Simulation summary

AlGaAsSb in Pmm2 by HSE06 → calculated band gap 0.8 eV